Simulation summary

Ta₄Al₃Ru (space group Im-3m, No. 229) | r2SCAN | electronic DOS in a window of about ±0.2 eV centered on the Fermi energy: 0.868 states/eV per atom
NiAgCu₂ (space group P2/m, No. 10) | LDA | electronic DOS in a window of about ±0.2 eV centered on the Fermi energy: 0.541 states/eV per atom | average electron speed at the Fermi level: 4.819 10⁵ m/s
GeSi₄C₄Sn (space group P3m1, No. 156), (0001)-plane biaxial strain: +1.5% | LDA (remark: doubtful) | electronic DOS in a window of about ±0.2 eV centered on the Fermi energy: 0.206 states/eV per atom
Ru2FeSi (space group Fm-3m) | r2SCAN | electronic DOS in a window of about ±0.2 eV centered on the Fermi energy: 0.445 states/eV per atom | average electron speed at the Fermi level: 4.201 10⁵ m/s | electron spin polarization in an energy window around EF: 76.87 % | largest local spin magnetic moment μ_spin: 3.172 μ_B; vs measured: ordered moment = 3.7 μB (Heusler, L21/B2, for Fe, 4.2 K)
AuInSn₂ (space group P4mm, No. 99), (001)-plane biaxial strain: +1.5% | revTPSS (remark: doubtful: the k-mesh, or the interpolation on it, may be too coarse) | electronic DOS in a window of about ±0.2 eV centered on the Fermi energy: 0.423 states/eV per atom | average electron speed at the Fermi level: 8.398 10⁵ m/s
fluorite-type CoSi2 (space group Fm-3m), -1% biaxial strain in the (001) plane | PBE | electronic DOS in a window of about ±0.2 eV centered on the Fermi energy: 0.338 states/eV per atom | average electron speed at the Fermi level: 7.527 10⁵ m/s
SnV₄Ge₅ (space group Imm2, No. 44) | PBEsol | electronic DOS in a window of about ±0.2 eV centered on the Fermi energy: 0.765 states/eV per atom
Fe₃Mn (space group R-3m, No. 166) | WC | electronic DOS in a window of about ±0.2 eV centered on the Fermi energy: 1.171 states/eV per atom | average electron speed at the Fermi level: 2.898 10⁵ m/s | electron spin polarization in an energy window around EF: 41.66 % | largest local spin magnetic moment μ_spin: 1.922 μ_B
In3NPAs (space group P3m1), -1.5% uniaxial strain along [0001] | PBE | electronic DOS in a window of about ±0.2 eV centered on the Fermi energy: 0.121 states/eV per atom | strain energy Es: 1.917 meV atom⁻¹ | stress along the uniaxial loading direction (positive for tension): -1.580 GPa
W₂In₂GaC (space group Amm2, No. 38) | PBE | electronic DOS in a window of about ±0.2 eV centered on the Fermi energy: 0.503 states/eV per atom
Co₃PdGeSi₃ (space group R3, No. 146), uniaxial strain ∥ [0001]: -2.4% | PBE | electronic DOS in a window of about ±0.2 eV centered on the Fermi energy: 0.431 states/eV per atom | strain energy Es: 4.986 meV atom⁻¹ | stress along the uniaxial loading direction (positive for tension): -5.699 GPa
Ni₄PtGe (space group P-6m2, No. 187) | TPSS | electronic DOS in a window of about ±0.2 eV centered on the Fermi energy: 1.277 states/eV per atom
α-ZrSi (space group Pnma, No. 62) | PBEsol | electronic DOS in a window of about ±0.2 eV centered on the Fermi energy: 0.257 states/eV per atom
K2Ge2CS (space group P3m1) | LDA | electronic DOS in a window of about ±0.2 eV centered on the Fermi energy: 0.596 states/eV per atom
Pd₄GeSi₃ (space group Pm, No. 6) | LDA | electronic DOS in a window of about ±0.2 eV centered on the Fermi energy: 0.238 states/eV per atom
NiAu (space group R-3m, No. 166) | PBE | electronic DOS in a window of about ±0.2 eV centered on the Fermi energy: 1.270 states/eV per atom | average electron speed at the Fermi level: 2.890 10⁵ m/s | electron spin polarization in an energy window around EF: -66.89 % | largest local spin magnetic moment μ_spin: 0.442 μ_B
Zr₂CSn MAX phase (space group P6₃/mmc, No. 194), (0001)-plane biaxial strain: +1.5% | r2SCAN | electronic DOS in a window of about ±0.2 eV centered on the Fermi energy: 0.360 states/eV per atom | strain energy Es: 6.339 meV atom⁻¹ | mean in-plane stress (negative in compression): 3.819 GPa
B2 ScRu (space group Pm-3m, No. 221), uniaxial strain ∥ [001]: -1.2% | WC | electronic DOS in a window of about ±0.2 eV centered on the Fermi energy: 0.962 states/eV per atom | average electron speed at the Fermi level: 4.976 10⁵ m/s
Mg₂CoAg (space group P4/mmm, No. 123) | PBEsol (remark: doubtful) | electronic DOS in a window of about ±0.2 eV centered on the Fermi energy: 0.589 states/eV per atom
Ti4C3 (space group R3m) | PW91 | electronic DOS in a window of about ±0.2 eV centered on the Fermi energy: 0.399 states/eV per atom
SbNbAs₂Cl₂ (space group P3m1, No. 156) | LDA | electronic DOS in a window of about ±0.2 eV centered on the Fermi energy: 0.692 states/eV per atom
Hf2NCl (space group P-6m2) | r2SCAN | electronic DOS in a window of about ±0.2 eV centered on the Fermi energy: 0.282 states/eV per atom | average electron speed at the Fermi level: 4.496 10⁵ m/s
ZrTa₃Si₄ (space group Pmm2, No. 25) | LAK | electronic DOS in a window of about ±0.2 eV centered on the Fermi energy: 0.369 states/eV per atom
Sn₂PbSi (space group Pmm2, No. 25), +1.5% biaxial strain parallel to (001), zero out-of-plane strain | PBE (remark: doubtful) | electronic DOS in a window of about ±0.2 eV centered on the Fermi energy: 0.151 states/eV per atom
Ru₃Ir (space group Pmm2, No. 25), (001)-plane biaxial strain: +3% | PBEsol | electronic DOS in a window of about ±0.2 eV centered on the Fermi energy: 0.924 states/eV per atom
MnRh₂Lu (space group Fm-3m, No. 225) | PBEsol | electronic DOS in a window of about ±0.2 eV centered on the Fermi energy: 0.457 states/eV per atom | average electron speed at the Fermi level: 3.046 10⁵ m/s | electron spin polarization in an energy window around EF: 45.84 % | largest local spin magnetic moment μ_spin: 3.709 μ_B
CaHfAs₂ (space group R-3m, No. 166), (0001)-plane biaxial strain: -0.5% | rev-vdW-DF2 | electronic DOS in a window of about ±0.2 eV centered on the Fermi energy: 0.142 states/eV per atom | strain energy Es: 0.471 meV atom⁻¹ | mean in-plane stress (negative in compression): -0.690 GPa
rock-salt ZrN | RPBE | electronic DOS in a window of about ±0.2 eV centered on the Fermi energy: 0.346 states/eV per atom | average electron speed at the Fermi level: 9.883 10⁵ m/s
CdCu₄O₅ (space group Cm, No. 8) | PBEsol | electronic DOS in a window of about ±0.2 eV centered on the Fermi energy: 0.929 states/eV per atom | electron spin polarization in an energy window around EF: -2.14 % | largest local spin magnetic moment μ_spin: 0.227 μ_B
1T-PtSe₂ | r2SCAN+rVV10 (remark: doubtful: it relaxed to a cell whose proportions differ from the given one's by over 8%) | electronic DOS in a window of about ±0.2 eV centered on the Fermi energy: 0.106 states/eV per atom
Ti₂Mo₂CN (space group Cmmm, No. 65) | PBEsol | electronic DOS in a window of about ±0.2 eV centered on the Fermi energy: 0.708 states/eV per atom
TaPt3 (space group Pmmn) | revTPSS | electronic DOS in a window of about ±0.2 eV centered on the Fermi energy: 0.552 states/eV per atom